Calculated properties

- Ba2FeCoO6 (Fm-3m): DFT (PBEsol) calculated band gap 0.00 eV
- CuPt-ordered InAs$_{0.5}$Sb$_{0.5}$, -0.75% biaxial strain in the (10-10) plane: DFT (PBEsol) strain normal to the (10-10) plane 0.615 %
- Li$_2$PdSe$_2$ (Immm, #71): r2SCAN meta-GGA formation energy -0.91 eV/atom
- NaFeO$_2$ (C2/m, #12), -1% biaxial strain in the (100) plane: DFT (PBE) lattice constant a 5.401 Å, lattice constant b 2.983 Å, lattice constant c 5.607 Å, density 4.294 g/cm³, mean distance to the nearest neighbour 2.118 Å, shortest distance from Na to its first shell of neighbours 2.375 Å; vs lab value: unstrained NaFeO2 (phase not stated): density 4.05 g/cm³
- AlTaO$_4$ (P-4m2, #115): DFT (PBE) (remark: doubtful: it includes the strain energy of another functional's geometry) formation energy -2.67 eV/atom
- Fe$_4$Mn (R-3m, #166), at 4.5 GPa: DFT (PBE) net magnetic moment 0.76 μB/atom
- Sr$_2$TiSnO$_6$ (I4/m, #87): optB88-vdW (remark: doubtful) hole mass (harmonic mean over directions) 1.849 m_e
- ZnPb$_3$ (P6$_3$/mmc, #194): r2SCAN meta-GGA formation energy 0.16 eV/atom
- Bi2Te2Se, sheet, +0.8% biaxial strain in its plane: DFT (PBEsol) electron affinity 4.72 eV
- Fe$_2$CoPt$_2$ (I4mm, #107): DFT (PBEsol) (remark: doubtful) net magnetic moment 1.56 μB/atom
- RuTiAl$_2$ (Fm-3m, #225): DFT (PBE) formation energy -0.44 eV/atom
- NbTe2 (P63/mmc): PBE+D3(BJ) density of states within about 0.2 eV of the Fermi level 0.810 states/eV per atom, Drude plasma energy (mean over directions) 3.028 eV, Drude plasma energy (in the basal plane) 3.450 eV, Drude plasma energy (along c) 1.924 eV, resistivity times mean free path, ρλ (mean over directions) 17.93 10⁻¹⁶ Ω m², resistivity times mean free path, ρλ (in the basal plane) 13.93 10⁻¹⁶ Ω m²
- ordered Ge$_{0.25}$Si$_{0.75}$ (P2/m, #10), +1% uniaxial strain along [100]: GFN1-xTB (tight binding) energy relative to the unstrained cell 1.006 meV/atom, uniaxial stress, positive in tension 1.423 GPa
- NaMnF3 (Pm-3m): HSEsol net magnetic moment 0.00 μB/atom
- ZrRuSi (P-62m): DFT (PBE) density of states within about 0.2 eV of the Fermi level 0.438 states/eV per atom
- IrPtGeSi (Pmn2$_1$, #31): DFT (PBE) formation energy -0.53 eV/atom